Calculated properties

| Formula | Symmetry | Method | Density of states within about 0.2 eV of the Fermi level [states/eV per atom] |
|---|---|---|---|
| Mo1 N2 W1 | P-6m2 | DFT-PBEsol | 0.521 |